Simulation summary

Within optB88-vdW//rev-vdW-DF2, SiCl2I2 adsorbate on Mo5Si3(110), Si-terminated (remark: the same calculation in rev-vdW-DF2 missed its lab check) is found to have an adsorption energy (negative if bound) of -0.83 eV and a formation energy (against HCl(g), SiH4(g), HI(g) and H2(g)) of -3.78 eV.
A Zn atom (with a share of the trapped electrons; neighbours O at 2.00, 2.08 and 2.24 Å; nearest metal Zn at 2.44 Å; 1.53 Å from the defect) at an O vacancy (charge 0; the missing O was bonded to 3 Zn; nearest metals Zn at 1.5 Å, Zn at 1.7 Å, Zn at 1.7 Å, Zn at 2.9 Å and Zn at 3.2 Å) in a-InZnO (In:Zn = 1:2) was studied in DFT-r2SCAN (remark: such values missed their lab check; a learned potential made the glass; the sign means little, as η is near 1), where its quadrupole coupling C_Q of ⁶⁷Zn equals -21.0 MHz and its field-gradient asymmetry η equals 0.98.
An F atom (bonded to Mo; one of 3 alike) of intact adsorbed MoF6 on fluorinated wurtzite ZnO(10-10), with 11.9 F per nm² (coverage 0.75 per nm²) was studied in PBEsol ΔSCF on r2SCAN+rVV10 geometries (remark: not checked against measurements; the surface is metastable, as it has a lower form; partly dissociated, with a bond stretched by over 18%; at best metastable, as a reacted form is lower; a bond of the surface opens; less sure, as electrons probably drifted into a level that the hole pulls down), where its core-level F 1s binding-energy shift (relative to F bonded to Mo in gaseous MoF6) equals -1.62 eV.
Within ωB97M-V/SMD//B3LYP-D4, the first intermediate in the aqueous cleavage of the Si-N bond of Si(CH3)2(NH2)-NHSiH3 (a cluster model of SiCN) by HF2⁻ with NH4⁺ (3 further explicit waters, etchant at 1 mol/L, its parts already together, associative path; at this point: adduct) is found to have a Si-N Wiberg bond order (bond to the leaving group) of 0.75, an intrinsic atomic orbital charge on the central Si of 1.63 e, an intrinsic atomic orbital charge on the leaving N of -1.16 e and a Si-F Wiberg bond order (new bond) of 0.45.